rhombohedral CaAg4Au (space group R3m, #160) by TPSS (remark: doubtful: it includes the strain energy of another functional's geometry) => formation energy -0.21 eV atom⁻¹
Pt3Zn (space group I4/mmm), on the lattice of Ir3Zn by r2SCAN => phonon resistivity ρph perpendicular to c at T = 300 K 27.96 micro-ohm cm, phonon-limited resistivity along the c axis at 300 K 32.31 micro-ohm cm, λe-ph 0.576, electronic MFP λe (T = 300 K) 3.938 nm